DFT results

At the DFT-HSE06 level, W on Si's site in diamond cubic Si in Fd-3m (charge 0, spin 1, about Td symmetry, nucleus: W with 4 Si at 2.44 to 2.45 Å, part of the defect and with the most spin) (remark: transition-metal guests' couplings missed their lab check; the orbital term is left out, and may be large; the isotropic part lacks core polarization; in a test radical the isotropic part was over 25% off the all-electron value) shows an anisotropic ¹⁸³W hyperfine coupling constant b (A∥ = a + 2b) of 0.00 MHz.